Calculations on the B_{i}[0] defect in Cu2YLaSb4 [P4mm] (32-atom supercell) with r²SCAN yield an electronic density of states near the Fermi level (within about 0.4 eV) of 0.238 states/eV per atom.